Q: What does ωB97X-D3(BJ) give for the metathesis reaction TiI₄ + In(CH₃)₃ → Ti(CH₃)I₃ + In(CH₃)₂I in the gas phase?
A: The first reactant's reacting Ti–I bond length is 2.49 Å, the BO_Mayer(Ti–I) of the reacting bond in reactant 1 is 1.33, the first reactant's Hirshfeld charge on titanium is 0.17 e, the second reactant's reacting In–C bond length is 2.15 Å, the Mayer bond index for the In-C bond that reacts in the second reactant is 1.03 and the Hirshfeld charge at the In center of the second reactant is 0.60 e.